Calculated properties

Calculations on Pb4SnS5 (C2/m) with HSE06 yield an average nearest-neighbor distance at the 6-coordinate S site of 2.970 Å.
With PBEsol, we obtain for In2SnGeS4 (P2/m) an average nearest-neighbor distance at the 6-coordinate S site of 2.785 Å.